DFT results

Calculations on a complex of substitutional Zn and substitutional Zn in diamond cubic silicon (charge +1, spin 1/2, about C2h symmetry, nucleus: Si with 4 Si at 2.34 to 2.36 Å, 2.34 Å from the atom with the most spin, mean of 4 alike) with r²SCAN on HSE06 geometries (remark: probably depends on the cell's size; sensitive to the k-mesh; the isotropic part lacks core polarization) yield an A_iso(²⁹Si) of 0.80 MHz and a ²⁹Si anisotropic HFCC A_aniso (A∥ = A_iso + 2A_aniso) of -1.79 MHz.